Calculated properties

manganic fluoride (space group #55); r2SCAN+U (remark: has imaginary modes; without LO-TO splitting); highest optical phonon frequency at Γ 592 cm-1
Nb1 O6 Sn1 Ta1 (space group #8); r2SCAN+rVV10 (remark: has imaginary modes; without LO-TO splitting); highest optical phonon frequency at Γ 836 cm-1